DFT results

When a (100)-oriented half-Heusler YPtSb surface is calculated with DFT-r2SCAN, the surface energy is 1.2 J/m2.